Simulation summary

According to r²SCAN+rVV10 shifted to the HSE06 gap, C12H28N6NiS2 [P-1] has a principal refractive index at 589 nm (31° from b) of 1.61, a RI at 589 nm (56° from the c axis) of 1.63 and a RI at 589 nm (35° from the c axis) of 1.86.